Computed values

Calculations on vacancy-mediated migration of Cr in ScAl (Pm-3m, #221) (substituting for Sc, as a complex with a vacant Sc site) with r2SCAN yield a Bader charge of Cr in the lowest-energy configuration of -0.17 e, a m_Cr, lowest-energy state of 3.51 Bohr magnetons, a ground-state relaxation volume of -17.4 Å³, a closest Cr-Al contact in the lowest-energy structure of 2.73 Å and a closest Cr-Sc contact in the lowest-energy structure of 3.31 Å.
With r2SCAN, we obtain for the Cr$_{\mathrm{Ta}}$ defect in TiTaN$_{2}$ (I4$_{1}$/amd, #141) (atomically ordered alloy) a Cr Bader charge of 1.54 e, a Cr magnetic moment of 2.38 Bohr magnetons, a V$_{rel}$ of -2.5 Å³ and a nearest Cr–N separation of 2.06 Å.
Calculations on Cr on Ti's site in Ti3SiC2 (P63/mmc) (the lowest of the inequivalent sites) with r2SCAN yield a Cr Bader charge of 1.04 e, a Cr magnetic moment of 1.93 Bohr magnetons, a V$_{rel}$ of -3.8 Å³, a nearest Cr–C separation of 2.05 Å and a nearest Cr–Si separation of 2.61 Å.
Calculations on the Cr$_{\mathrm{i}}$ defect in titanium disilicide (Fddd, #70) with r2SCAN yield a Cr Bader charge of -0.34 e, a Cr magnetic moment of 0 Bohr magnetons, a V$_{rel}$ of 16.6 Å³, a nearest Cr–Si separation of 2.10 Å and a nearest Cr–Ti separation of 2.46 Å.